According to a fit to the RPA's screening (on r2SCAN's bands), matlockite (PbClF) (space group P4/nmm) has a reciprocal screening length of 1.30 Å⁻¹. At the r2SCAN+rVV10 level, rhombohedral perovskite CsGeBr3 shows a net magnetic moment μ of 0.00 μ_B/atom. At the r2SCAN+rVV10 level, K2CoIrS4 (space group P2/m) shows an E_form of -0.84 eV/atom. At the hybrid DFT (HSE06) level, RbCsO (space group R-3m) shows a theoretical energy gap of 1.71 eV. At the VASP (RPBE) level, the Pt-terminated Pt/Re bilayer on Ru(0001) at 170 °C and an imposed strain ε = +1% shows a d-band centre position Ed of -2.75 eV, a lowest energy of exchange with the subsurface layer of 1.18 eV, a ΔE_ads(CO) of -0.886 eV, a metal–CO stretching frequency for on-top CO of 426 cm^-1 and a C–O stretching frequency of atop CO of 2069 cm^-1. According to our DFT code (PBEsol), Si: silicon with 1 C, 1 O, 1 Si and 1 H added, structure 65a9fc has an energy difference ΔE with respect to the starting configuration of -2.66 eV. At the r2SCAN (on a learned potential's structures, which DFT didn't relax again where its forces were small, with any size correction from that potential's own relaxations) level, LiCl·H2O (space group Imma) (ion: Li, by: vacancy, directions: 3) shows a 3D Li vacancy migration barrier of 0.17 eV. At the DFT (r2SCAN) level, Cu2MgLa2 (space group P4/mbm) shows a net magnetic moment μ of 0.00 μ_B/atom.